DFT results

* α-cristobalite SiO2(101) slab bearing 4.9 single silanols (≡Si-OH) per square nanometer of surface, band of the torsion of OH bonded to Si (mixed with the C-O stretch of O bonded to Al and C; Al-O stretch of O bonded to Al and C; the higher in wavenumber of 2 such; one mode per cell) at the reacting site after the step O-SiMe3* + AlMe2(OiPr) → O-AlMe(OiPr)* + SiMe4 (earlier: SiMe3(NMe2) binds at O-H and loses NMe2 as HNMe2), 1.6 nm² cell: r2SCAN+rVV10 (remark: such values missed their lab check in r2SCAN+rVV10; the product may have lower forms) vibrational frequency in the harmonic approximation 1044 cm^-1